First-principles data

Formula, Symmetry, Theory, Calculated E_gap [eV]
C18H16N2S2, P21/c, r²SCAN+rVV10, 3.41